## hydroxylated α-cristobalite SiO2(101) with 4.9 single silanols per nm², reaction O-Ti(C5Me5)(OMe)2* + O3 → O-Ti(OMe)2(C5Me5O3)* (oxidant's insertion; following O-H* + Ti(C5Me5)(OMe)3 → O-Ti(C5Me5)(OMe)2* + MeOH; the grafted Ti is bonded to one O of the surface), surface supercell of 1.63 nm²
transition-state theory on rev-vdW-DF2//r²SCAN+rVV10 results
remark: not checked against measurements; its electronic state is in doubt; one determinant describes ozone poorly
log10[k(300 °C)/s⁻¹], starting from the adsorbed state: 8.7
log10[k(400 °C)/s⁻¹], starting from the adsorbed state: 9.2

## (0001) face of beta-Si3N4 carrying 6.0 NH2 and 6.0 NH groups per square nanometer, etch step (*N)2(*NH)Si(OCH3) + HF(g) + H2O(g) → (*N)2(*NH)SiF + CH3OH(g) + H2O(g) (HF replacing OCH3, with H2O as the proton's relay), in-plane cell area of 1.50 nm²
transition-state theory on HSE06-D3(BJ)//r²SCAN+rVV10 with a ωB97M-V cluster correction results
remark: r2SCAN+rVV10 missed its lab check on barriers; a lower path may exist; a proton is already shared or passed in the adsorbed state
log base 10 of the per-second reaction rate constant of the adsorbed species at 25 °C: -19.8
log base 10 of the per-second reaction rate constant of the adsorbed species at 250 °C: -6.7
log base 10 of the per-second reaction rate constant of the adsorbed species at 600 °C: 0.2

## (111)-oriented germanium in which every top surface atom carries one H atom, etch step (*Ge)GeHCl2 → *GeCl + GeHCl(g) (GeHCl leaving), in-plane cell area of 1.25 nm²
transition-state theory on rev-vdW-DF2//r²SCAN+rVV10 results
remark: r2SCAN+rVV10 missed its lab check on barriers; a lower path may exist; the products lie above the transition state; the saddle may be that of another motion
log10(k/s⁻¹) for barrier crossing at 25 °C: -4.8
log10(k/s⁻¹) for barrier crossing at 250 °C: 3.2
log10(k/s⁻¹) for barrier crossing at 600 °C: 7.5

## GaN(0001), with OH on three in four of the top Ga atoms and H2O on the rest, reaction O-H* + WF6 → O-WF5* + HF (first ligand exchange), surface supercell of 1.05 nm²
transition-state theory on HSE06-D3(BJ)//r²SCAN+rVV10 results
remark: r2SCAN+rVV10 missed its lab check on barriers; a higher saddle may lie on the way; other bonds change too; the polar slab has an unscreened field
log10[k(100 °C)/s⁻¹], starting from the adsorbed state: -0.1
log10[k(200 °C)/s⁻¹], starting from the adsorbed state: 2.9
log10[k(300 °C)/s⁻¹], starting from the adsorbed state: 4.9
log10[k(400 °C)/s⁻¹], starting from the adsorbed state: 6.2

## otherwise H-terminated Si(110), reaction C2H4(g) → C2H4* (addition to dangling bonds; one C atom bonds to each site) at two top atoms that face each other across a trough (bare Si and bare Si), surface supercell of 1.25 nm²
transition-state theory on HSE06-D3(BJ)//r²SCAN+rVV10 results
remark: r2SCAN+rVV10 missed its lab check on barriers; the saddle may be that of another motion
log10[k(800 °C)/s⁻¹], starting from the adsorbed state: 10.5
log10[k(1000 °C)/s⁻¹], starting from the adsorbed state: 10.8

## hydroxylated α-Al2O3(0001), with 15.3 bridging OH per nm², reaction O-H* + (O)2Si(OEt)2* → (O)3Si(OEt)* + EtOH (later ligand exchange; following O-H* + Si(OEt)4 → O-Si(OEt)3* + EtOH and then O-H* + O-Si(OEt)3* → (O)2Si(OEt)2* + EtOH; the grafted Si is bonded to two O of the surface), 1.37 nm² cell
transition-state theory on rev-vdW-DF2//r²SCAN+rVV10 results
remark: r2SCAN+rVV10 missed its lab check on barriers
log₁₀(k/s⁻¹) for barrier crossing at 100 °C: -0.5
log₁₀(k/s⁻¹) for barrier crossing at 200 °C: 2.4
log₁₀(k/s⁻¹) for barrier crossing at 300 °C: 4.3
log₁₀(k/s⁻¹) for barrier crossing at 400 °C: 5.6

## LaF3(0001) slab, ligand transfer F* + HBr → Br* + HF, which hands Br to a top La atom (originally bonded to 9 F), cell area 1.33 nm²
transition-state theory on r²SCAN+rVV10 results
remark: this method missed its lab check on barriers; a lower path may exist; the products lie above the transition state
log10 of the kinetic constant in s⁻¹ for the adsorbed molecule passing over the barrier at 150 °C: 11.0
log10 of the kinetic constant in s⁻¹ for the adsorbed molecule passing over the barrier at 250 °C: 11.2
log10 of the kinetic constant in s⁻¹ for the adsorbed molecule passing over the barrier at 350 °C: 11.4

## otherwise H-covered Si(001)-2×1, reaction Ge2H5* → GeH* + GeH4(g) (elimination from an adsorbed fragment; the group's GeH3 leaves with one of its own H atoms) at the two atoms of one dimer (Ge-Ge2H5 and Ge-H), 2.36 nm² cell
transition-state theory on ωB97M-V//r²SCAN+rVV10 with a CCSD(T) cluster correction results
remark: not checked against measurements; the products lie above the transition state
log₁₀ of the first-order rate constant for crossing the barrier from the start of the path, in s⁻¹, at 400 °C: 1.1
log₁₀ of the first-order rate constant for crossing the barrier from the start of the path, in s⁻¹, at 600 °C: 3.8
log₁₀ of the first-order rate constant for crossing the barrier from the start of the path, in s⁻¹, at 800 °C: 5.6
log₁₀ of the first-order rate constant for crossing the barrier from the start of the path, in s⁻¹, at 1000 °C: 6.8

## hydroxylated hexagonal La2O3(0001), with 10.0 OH per nm², reaction O-H* + Ta(NMe2)5 → O-Ta(NMe2)4* + HNMe2 (first ligand exchange), 1.20 nm² cell
transition-state theory on HSE06-D3(BJ)//r²SCAN+rVV10 results
remark: r2SCAN+rVV10 missed its lab check on barriers
log10[k(100 °C)/s⁻¹], starting from the adsorbed state: 10.7
log10[k(200 °C)/s⁻¹], starting from the adsorbed state: 11.1
log10[k(300 °C)/s⁻¹], starting from the adsorbed state: 11.4
log10[k(400 °C)/s⁻¹], starting from the adsorbed state: 11.6

## otherwise H-covered 3C-SiC(001)-2×1, reaction CH3* + H* → CH2* + H2(g) (elimination from an adsorbed fragment; the group's H leaves with the other site's H) at the two atoms of one dimer (Si-CH3 and Si-H), 1.52 nm² cell
transition-state theory on HSE06-D3(BJ)//r²SCAN+rVV10 results
remark: not checked against measurements; a spin crossing wasn't calculated
log10 of the rate constant in s⁻¹ at 1100 °C: 1.4
log10 of the rate constant in s⁻¹ at 1350 °C: 3.4
log10 of the rate constant in s⁻¹ at 1600 °C: 5.0

## hydroxylated monoclinic HfO2(-111), with 2.3 terminal OH and 2.3 bridging OH per nm², reaction O-H* + Sb(NMe2)3 → O-Sb(NMe2)2* + HNMe2 (first ligand exchange), 1.31 nm² cell
transition-state theory on rev-vdW-DF2//r²SCAN+rVV10 results
remark: r2SCAN+rVV10 missed its lab check on barriers; the barrier may be largely the molecule's release from another site
log10[k(100 °C)/s⁻¹], starting from the adsorbed state: 9.8
log10[k(200 °C)/s⁻¹], starting from the adsorbed state: 10.4
log10[k(300 °C)/s⁻¹], starting from the adsorbed state: 10.8
log10[k(400 °C)/s⁻¹], starting from the adsorbed state: 11.1

## bare Ta(110), reaction N2H4 → NHNH2* + H* (dissociative adsorption), 1.23 nm² cell
transition-state theory on rev-vdW-DF2//r²SCAN+rVV10 results
remark: r2SCAN+rVV10 missed its lab check on barriers
log10[k(100 °C)/s⁻¹], starting from the adsorbed state: 10.2
log10[k(200 °C)/s⁻¹], starting from the adsorbed state: 10.6
log10[k(300 °C)/s⁻¹], starting from the adsorbed state: 10.9
log10[k(400 °C)/s⁻¹], starting from the adsorbed state: 11.1